DFT results

Calculations on the neutral point defect V_{Si} (site 3 of 4) in ZrTiSi₄ in Amm2, #38 (30-atom supercell, elemental reference states) with PET-OMAD-S (machine-learned potential) yield an energy of formation of 1.76 eV. Calculations on the neutral point defect V_{Sn} in Na₄SnO₄ in P-1, #2 (36-atom supercell, elemental reference states) with DFT-r2SCAN (remark: doubtful: it includes the strain energy of another functional's geometry) yield an energy of formation of 9.88 eV.